compound  space group  case  functional  result
(110)-oriented monoclinic Al5Ga4Zn surface  P2/m  6.1 Å thick  HSEsol  calculated electronic band gap 0.00 eV
trigonal Au2Cu2In5Ni6  P3m1  Ni-site Co (Co_Ni) (site 2 of 6), 1 out of 18  DFT (r2SCAN)  energy of substitution 0.56 eV